DFT results

| compound | case | method | remark | lower limit of log10 of the uptake rate on Ru(0001) over that on fluorinated Si3N4 (250 °C) | lower limit of log10 of the uptake rate on Ru(0001) over that on fluorinated Si3N4 (350 °C) | upper limit of log10 of the uptake rate on Ru(0001) over that on fluorinated Si3N4 (250 °C) | upper limit of log10 of the uptake rate on Ru(0001) over that on fluorinated Si3N4 (350 °C) |
|---|---|---|---|---|---|---|---|
| bare Ru(0001) versus amorphous Si3N4 with 4.3 F and 4.3 NH per nm² | initial uptake of tricarbonyl(trimethylenemethane)ruthenium after the inhibitor (dimethylamino)trimethylsilane (100 Pa; a layer with a one-molecule gap in each cell wherever it stays), precursor supplied at 10 Pa | transition-state theory on r2SCAN+rVV10 (no better than guessing on published processes) | this method missed its lab check on sticking probabilities; first steps on ideal surfaces, not a film's selectivity; one patch of a glass that a learned potential made; the limits are for a further step that takes 1 s or no time; the slab has a lower form; this approach missed its lab check on selectivity; uptake on Ru(0001) may be too high; uptake on fluorinated Si3N4 may be too low | 12.9 | 11.6 | 15.1 | 14.3 |